Calculated properties

Crystal  Symmetry  Case  Method  Remark  Result
antipolar orthorhombic (Pbca) Hf0.5Zr0.5O2 doped with 6.25 cat.% Sn  -  zero pressure, one Hf15Zr15Sn2O64 SQS  DFT-PBEsol  not checked against measurements  energy relative to the polar o-phase (Pca2_1) -12.6 meV per formula unit
NH3 attack on a Si(OSiH3)F2-OSiH3 cluster representing SiO2 with Si–O bond rupture in aqueous medium  -  3 added explicit waters, c(etchant) = 1 mol/L, along the associative path  LC-ωPBE-D3(BJ)/SMD//B3LYP-D4  this method missed its lab check; the change with temperature is unreliable  log10 of the pseudo-first-order Eyring rate constant per bond in s⁻¹ at 80 °C and 1 mol/L etchant 3.3
wurtzite ZnO with Ca on 8.33% of the cation sites  -  stress-free, one quasi-random Zn44Ca4O48 cell, uniform polarization reversal through the layered hexagonal structure  r2SCAN+rVV10  -  transition-state cell volume normalized per cation site 23.11 Å^3; c/a ratio at the saddle point 1.296; theoretical electronic band gap (at the transition state) 1.55 eV
V3B2  P4/mbm  -  optB88-vdW//rev-vdW-DF2  not checked against measurements  harmonic formation enthalpy at 298 K -0.705 eV per atom
H atom transfer from adsorbed CH3CHCHC(CH3)O to the Al-terminated θ-CuAl2(001) surface, leaving CH3CCHC(CH3)O*  -  -  r2SCAN+rVV10//rev-vdW-DF2  the same calculation in rev-vdW-DF2 missed its lab check  activation energy from the adsorbed reactant 1.36 eV; TS energy vs. gas-phase reactant -1.30 eV
methylated amorphous SiO2 (a model of SiOCH), with 2.8 Si-CH3 and 1.4 OH per nm²  -  reaction Ru(tmm)(CO)3 → Ru(tmm)(CO)2* + CO (Ru(tmm)(CO)3 = tricarbonyl(trimethylenemethane)ruthenium) at a full inhibitor layer of HCOOH (bound by HCOOH + OH* → CHO2* + H2O; 1.4 per nm²), 1.45 nm² cell  rev-vdW-DF2//r2SCAN+rVV10  not checked against measurements; one patch of a glass that a learned potential made; the slab may have a lower form  energy change of reaction from isolated reactants to adsorbed products 1.04 eV; reaction energy from the separated reactants to the separated products 1.24 eV
amorphous HfO2 with 6.7 OH per nm²  -  H2O adsorbed on a full inhibitor layer of pivalic acid (bound by tBuCOOH + OH* → C5H9O2* + H2O; 3.3 per nm²), 1.19 nm² cell  rev-vdW-DF2//r2SCAN+rVV10  r2SCAN+rVV10 missed its lab check on layers' densities and losses; one patch of a glass that a learned potential made  adsorption energy for molecular (undissociated) adsorption, negative if favourable -0.68 eV
Si2Cl6 adsorbed on the clean Co(0001) surface  -  molecular adsorption, coverage 1.19 nm⁻²  vdW-DF2  the same calculation in r2SCAN+rVV10 missed its lab check; at best metastable, as a reacted form is lower in r2SCAN+rVV10  E_slab+ads − E_slab − E_ads,free -0.49 eV
MoSi2  I4/mmm  free-standing 0.8 nm diameter [100] nanowire, 12 atoms per unit cell, composition Mo4Si8, T = 300 K, transport along the wire axis  RPBE on rescaled r2SCAN geometries  not checked against measurements  G_ball 3.60 G₀; ballistic electrical conductance divided by cross-section area 0.547 ×10¹⁵ S/m²; ballistic G/A as a fraction of the bulk value 4.90; (σ/τ)/(σ/τ)_bulk at equal constant τ 1.92
aqueous cleavage of the Si-O bond of Si(OH)-O at a corner of the cube Si8O12, whose other corners bear H (a cluster model of SiO2) by HF  -  3 added explicit waters, c(etchant) = 1 mol/L, along the associative path  ωB97M-V/C-PCM//B3LYP-D4  this method missed its lab check  Gibbs energy of activation at 25 °C taken as the largest increase from the reactants or any preceding minimum 65.6 kJ/mol; log10 of the pseudo-first-order Eyring rate constant per bond in s⁻¹ at 25 °C and 1 mol/L etchant 1.3
RhCl(PF3)2* + Al* → Rh(PF3)2* + AlCl* on the Al/Rh-terminated RhAl(110) surface  -  -  harmonic transition-state theory on r2SCAN+rVV10//rev-vdW-DF2  the same calculation in rev-vdW-DF2 missed its lab check on barriers  log10 of the forward rate coefficient in s⁻¹ per surface site at 200 °C, for unit coverages of the reactants 10.3; log10 of the forward rate coefficient in s⁻¹ per surface site at 300 °C, for unit coverages of the reactants 10.7; log10 of the forward rate coefficient in s⁻¹ per surface site at 400 °C, for unit coverages of the reactants 11.0; base-10 logarithm of the per-site reverse rate constant in s⁻¹ at 300 °C and unit coverages -4.7
the gas-phase reaction MoH2Cp2 + Si(OH)4 → MoH2(OSi(OH)3)Cp + CpH  -  second reactant: a molecular model of a silanol, in a model with no Si-H; surface modeled: silica  ωB97X-D3(BJ)  -  length of the newly formed Mo–O bond in the first product 1.85 Å; Mayer's bond order for the new molybdenum-oxygen bond in the first-listed product 0.88; Hirshfeld stockholder charge on the first product's molybdenum atom 0.51 e; new H–C bond length in the second product 1.11 Å; H–C Mayer bond order in the second product (new bond) 0.92
the reactant complex of the gas-phase protolysis Al(CH3)2Cl + CH3OH → Al(CH3O)(CH3)Cl + CH4  -  singlet  ωB97M-V//ωB97X-D3(BJ)  not checked against measurements  ΔH(298 K) relative to separated reactants -95.9 kJ/mol
heavily iodine-doped ZnO (P63mc, 2.78% of the oxygen replaced, 1.2×10²¹ dopant atoms/cm³)  -  periodic charge-neutral doping, pristine r2SCAN lattice constants, SOC not included  HSE06 on r2SCAN geometries  not checked against measurements  electron Fermi energy (E_F − E_c) from the unperturbed host band structure at the same carrier concentration 1.175 eV; DOS at the Fermi level in the rigid-band approximation (undoped host, same electron density) 1.9e+21 per eV per cm³
gaseous InMe(NH3)  -  name: ammine(methyl)indium  B2GP-PLYP-D3(BJ)//ωB97X-D3(BJ)  not checked against measurements  IE_v 6.79 eV; adiabatic ionization energy (AIE) 6.55 eV
sinoite (Si2N2O)  -  N monovacancy next to Si-site Al, charge -1, spin 1/2, about C1 symmetry, nucleus: Al with 1 O at 1.73 Å and 2 N at 1.85 to 1.86 Å, part of the defect, 2.69 Å from the atom with the most spin  PBEsol on HSE06 geometries  -  ²⁷Al C_Q 7.15 MHz; N↑ − N↓ in the atom's Voronoi cell 0.102 electrons
amorphous InGaZnO4 (a-InGaZnO4)  -  Zn atom (bonded to 4 O; 3.11 Å from the defect) at an O vacancy holding one H (charge +1; as H on metal; the missing O was bonded to 1 In, 1 Ga and 2 Zn; nearest metals Zn at 2.1 Å, Ga at 2.1 Å, In at 2.1 Å, Zn at 2.3 Å and Zn at 3.3 Å)  DFT-r2SCAN  not checked against measurements; a learned potential made the glass; without the cell's charged background, about 0.2 eV higher per unit of positive charge; with the core hole its sign may differ  initial-state ΔBE(Zn 1s) vs. the Zn mean in the defect-free film 0.42 eV; defect-induced initial-state shift in the Zn 1s binding energy of the same atom -0.07 eV
the reactant complex of the gas-phase protolysis InF3 + HCl → InClF2 + HF  -  singlet  PW6B95-D3(BJ)//ωB97X-D3(BJ)  not checked against measurements  ΔH(298 K) relative to separated reactants -46.7 kJ/mol
Si(100)-(2×1):H with one H bonded to each Si of every dimer  -  band of the Si-H stretch of SiH bonded to three Si (one mode per cell) at the reacting site before the step Si-H* + HfCl4 → Si-HfCl3* + HCl, simulation cell of 1.2 nm²  r2SCAN+rVV10  not checked against measurements; this method's intensities are noisy on Si and Ge, and weak ones by twofold or more  infrared band strength per cell for out-of-plane polarisation 17 km/mol
two-atom system of uncharged Mg and Zr in free space  -  lowest-energy electronic solution found, classical scattering integral over the repulsive part of the pair potential, energy as E_CM  scalar-relativistic PBE0  not checked against measurements  σ_MT(E = 100 eV) 3.72 Å²; σ_MT(E = 300 eV) 2.04 Å²; σ_MT(E = 1000 eV) 0.992 Å²; σ_MT(E = 3000 eV) 0.462 Å²
dissociative electron ionisation of an isolated SiH(NH2)3 molecule into SiH(NH2)2⁺, neutral NH2 and 2 outgoing electrons  -  -  ωB97M-V//ωB97X-D3(BJ)  not checked against measurements  thermodynamic energy threshold E_thr at 0 K 10.52 eV
two-atom system of uncharged Zr and Ba in free space  -  lowest-energy state found, with respect to the isolated atoms  scalar-relativistic ωB97M-V  not checked against measurements  energy relative to the separated atoms at R = 0.35 Å 8508.4 eV; energy relative to the separated atoms at R = 0.4 Å 5845.8 eV; energy relative to the separated atoms at R = 0.45 Å 4203.0 eV; energy relative to the separated atoms at R = 0.5 Å 3123.2 eV; energy relative to the separated atoms at R = 0.6 Å 1794.4 eV; energy relative to the separated atoms at R = 0.7 Å 1047.0 eV
bare, unpassivated (10-10) AlN  -  F atom (bonded to W, and to Al of the surface; one of 3 alike) of intact adsorbed WF6, at a coverage of 1.08/nm²  r2SCAN on r2SCAN+rVV10 geometries  partly dissociated, with a bond stretched by over 18%; at best metastable, as a reacted form is lower; less sure, as electrons probably drifted into a level that the hole pulls down  q_Bader(F) with the core hole (hole charge included) -0.06 e; ΔN_Bader of the adsorbate (core-hole state minus ground state, overestimates charge transfer) 0.19
amorphous In-Ga-O with In:Ga = 1:5  -  O atom (bonded to 2 In and 2 Ga at 1.93 to 2.22 Å), defect-free, melt-quenched sample 2  DFT-r2SCAN  such values missed their lab check; a learned potential made the glass  ¹⁷O quadrupole coupling C_Q (eQV_zz/h) 3.78 MHz; EFG asymmetry parameter η 0.59
WSi2  I4/mmm  vacancy-mediated migration of Na, Si-substitutional, in a pair with V_Si, rich limits at Δμ_i = 0 or zero vacancy formation energy, whichever is reached first, without other compounds  optB86b-vdW on r2SCAN geometries  the same calculation in r2SCAN missed its lab check; may not be converged with the cell's size; diffusion in real samples may be far faster  E_a for diffusion, equilibrium c_v, W-rich 2.40 eV; E_a for diffusion, equilibrium c_v, Si-rich 2.86 eV
one Mg atom on free-standing pristine monolayer 1H-TaS2  -  where it lands  rev-vdW-DF2  -  Bader charge of Mg 1.59 e; local magnetic moment on the Mg atom from Hirshfeld partitioning 0.00 μ_B; total spin magnetic moment 0 μ_B; shortest Mg–S interatomic distance 2.35 Å
gas-phase dissociation HfCl3(StBu) → HfCl3 + StBu  -  -  ωB97M-V//ωB97X-D3(BJ)  not checked against measurements  bond cleavage energy at 0 K 3.96 eV
amorphous In2O3  -  O atom (bonded to 3 In at 2.08 to 2.21 Å), defect-free, quenched sample 2  r2SCAN with semicore states  such values missed their lab check; a learned potential made the glass  ¹⁷O quadrupole coupling C_Q (eQV_zz/h) 5.68 MHz
fluorinated (10-10)-oriented wurtzite ZnO, fluorine areal density 11.9×10¹⁴ cm⁻²  -  ligand transfer F* + AlCl(CH3)2 → CH3* + AlFCl(CH3), which hands CH3 to a top Zn atom (originally bonded to 4 F and 1 O), cell area 1.34 nm²  ωB97M-V//r2SCAN+rVV10  not checked against measurements; the surface is metastable, as it has a lower form  ΔE_r between separated reactants and separated products, surface in its lowest-lying structure found -0.50 eV
Mg3Hg  P63/mmc  r2SCAN structure  r2SCAN with spin–orbit coupling + Boltzmann transport with a constant relaxation time  the same calculation in r2SCAN missed its lab check on Hall coefficients for a constant mean free path; a component's sign depends on the scattering that is assumed  ordinary R_H at 295 K (H ∥ a, low-field limit, negative if electron-like) -6.93 ×10⁻¹⁰ m³/C; ordinary Hall coefficient R_0 in the low-field limit (T = 295 K, H ∥ c, negative for electrons) -0.023 ×10⁻¹⁰ m³/C; direction-averaged ordinary low-field Hall coefficient R_H at 295 K (negative for electrons) -4.63 ×10⁻¹⁰ m³/C
gaseous Rh(OMe)2  -  name: dimethoxorhodium  ωB97X-D3(BJ)  -  rhodium–oxygen distance (centre to ligand) 1.931 Å; O–Rh–O valence angle 180 °
interstitial O near the interface of SiO2 on Si(001) under 1.5% biaxial compression  -  0.1 Å into the Si from interface 1, bonded to 2 Si at charge 0, bonded to 2 Si at charge -2  DFT-HSE06  one site in one model; one charge is only metastable; this method missed its lab check  (0/-2) charge transition level above the Si VBM 2.28 eV; E_c − E(0/-2), Si -1.34 eV; ε(0/-2) − E_VBM, a-SiO2 5.83 eV; E_C − E_t (0/-2, a-SiO2) 1.64 eV